S1 Se3 Sn1 V1 (space group P3m1, no. 156) | rev-vdW-DF2 | average volume per atom 23 Å³/atom
titanium nitride (space group Fm-3m, no. 225), on the lattice of ScN | DFT-LDA | DOS within ~0.2 eV of E$_{F}$ 0.532 states/eV per atom | mean magnitude of the group velocity on the Fermi surface 5.895 10⁵ m/s